Relaxed structures from a DFT study of N on O's site next to interstitial F in ZrO2 (P21/c); on the O site with 3 Zr at a mean 2.09 Å

They can include metastable forms, forms that only their symmetry keeps from distorting, and reference structures, such as a clean host or a free molecule. Many lattices were held, and may come from another functional. Learned potentials proposed many of the starting structures, and made any amorphous part.

A supercell with the defect (1 F, 1 N, 95 O and 48 Zr atoms, charge -1, net moment 1 μB), relaxed in HSE06:
145
Lattice="-4.2917 -10.4497 -5.2508 4.2917 -10.4497 5.2508 -11.1685 5.2249 5.2802" pbc="T T T"
Zr -3.399 -10.231 -3.742
O -4.961 -9.107 -2.739
O -4.49 -11.754 -2.509
O -4.508 -6.583 -2.503
O -2.623 -14.775 -1.831
O -2.62 -9.551 -1.844
O -7.722 -9.51 -1.831
O -2.672 -4.438 -1.845
Zr -6.055 -10.713 -1.47
Zr -6.062 -5.447 -1.518
Zr -3.819 -13.277 -1.115
Zr -8.957 -8.068 -1.093
Zr -3.82 -8.069 -1.098
O -2.096 -17.402 -0.8
O -2.11 -12.158 -0.796
O -12.392 -6.956 -0.777
O -2.099 -6.963 -0.791
O -7.259 -6.927 -0.772
O -7.322 -12.107 -0.653
O -0.151 -19.58 -0.142
O -5.388 -14.385 -0.124
O -0.232 -14.398 -0.135
O -10.519 -9.18 -0.109
O -5.371 -9.168 -0.083
O -0.226 -9.186 -0.128
O -10.522 -3.959 -0.104
O -5.397 -3.963 -0.119
O -0.202 -3.998 -0.127
O -4.932 -11.726 0.144
O -10.069 -6.495 0.144
O -4.922 -6.499 0.133
F -1.882 -0.21 0.566
O -3.023 -3.605 0.714
O -3.056 -13.949 0.785
O -8.188 -8.748 0.806
O -3.04 -8.749 0.795
O -13.326 -3.519 0.821
O -8.194 -3.513 0.81
Zr -1.352 -18.069 1.108
Zr -6.504 -12.845 1.147
Zr -1.341 -12.836 1.096
Zr -11.646 -7.615 1.118
Zr -6.484 -7.619 1.117
Zr -1.341 -7.619 1.107
Zr -11.64 -2.397 1.127
Zr -6.482 -2.379 1.115
Zr -1.376 -2.375 1.055
Zr 0.908 -15.47 1.511
Zr -4.24 -15.443 1.528
Zr -4.241 -10.223 1.548
Zr 0.908 -10.225 1.527
Zr -9.392 -5.004 1.546
Zr -4.245 -5.001 1.522
Zr 0.904 -4.997 1.518
Zr -9.397 -10.229 1.552
Zr -4.182 0.211 1.562
O -2.513 -16.527 1.827
O -2.538 -11.351 1.844
O -7.706 -0.903 1.849
O -7.702 -11.358 1.9
O -12.836 -6.12 1.855
O -7.689 -6.129 1.859
O -2.546 -6.139 1.854
N -2.816 -1.301 2.183
O -5.806 -14.342 2.521
O -0.661 -14.329 2.492
O -10.959 -9.107 2.522
O -5.812 -9.108 2.531
O -0.663 -9.102 2.499
O -10.954 -3.887 2.529
O -5.808 -3.886 2.509
O -0.654 -3.857 2.489
O -5.791 1.319 2.512
O -0.2 -11.794 2.742
O -5.348 -17.028 2.759
O -10.51 -11.787 2.779
O -5.358 -11.795 2.775
O -10.507 -6.568 2.774
O -5.359 -6.573 2.769
O -0.209 -6.554 2.759
O -10.513 -1.347 2.781
O -5.414 -1.349 2.786
O -8.615 -14.778 3.436
O -3.478 -14.771 3.425
O 1.64 -9.562 3.448
O -3.478 -9.549 3.43
O -8.628 -4.328 3.444
O -3.473 -4.299 3.413
O -8.634 0.899 3.429
O -8.633 -9.544 3.452
Zr -6.916 -15.909 3.743
Zr -1.755 -10.673 3.741
Zr -12.08 -5.444 3.744
Zr -6.921 -5.448 3.748
Zr -1.779 -5.434 3.731
Zr -6.937 -0.22 3.747
Zr -12.078 -10.673 3.754
Zr -6.92 -10.667 3.763
Zr -12.085 -0.232 3.755
Zr 0.485 -13.325 4.117
Zr -9.812 -13.284 4.168
Zr -4.669 -13.284 4.174
Zr -9.831 -8.053 4.179
Zr -4.675 -8.058 4.176
Zr 0.459 -8.039 4.166
Zr -9.831 -2.834 4.182
Zr -4.681 -2.829 4.172
Zr -9.846 2.399 4.175
O 2.301 -12.427 4.255
O -8.106 -12.159 4.494
O -2.966 -12.157 4.477
O -8.122 -6.935 4.493
O -2.974 -6.927 4.479
O -8.126 -1.716 4.49
O -1.107 -9.176 5.112
O -6.24 -3.952 5.142
O -6.243 -9.173 5.16
O -10.947 -11.709 5.4
O -5.779 -11.717 5.399
O -0.619 -11.726 5.371
O -10.946 -6.492 5.4
O -5.792 -6.494 5.4
O -0.653 -6.465 5.376
O -10.943 -1.288 5.412
O -5.8 -1.269 5.413
O -10.861 3.914 5.386
O -9.079 -8.717 6.089
O -3.904 -8.736 6.059
O 1.125 -8.57 6.118
O -9.073 -3.499 6.08
O -3.91 -3.533 6.064
O -9.046 1.702 6.066
Zr -7.368 -7.596 6.402
Zr -2.185 -7.627 6.364
Zr -7.355 -2.392 6.387
Zr -5.111 -10.222 6.802
Zr -5.116 -5.014 6.811
O -8.538 -11.349 7.092
O -8.539 -6.073 7.104
O -3.395 -6.138 7.109
O -8.55 -0.896 7.116
O -6.685 -9.106 7.781
O -6.671 -3.882 7.78
O -6.222 -6.562 8.027
Zr -7.832 -5.457 9.073
